NpNi2Si2 (I4/mmm): calculated and measured properties

Lattice constant a: calculated: GGA-PBEsol 3.868 Å | lab: 3.935 Å (ThCr2Si2 type)
Lattice constant c: calculated: GGA-PBEsol 9.613 Å | lab: 9.466 Å (ThCr2Si2 type)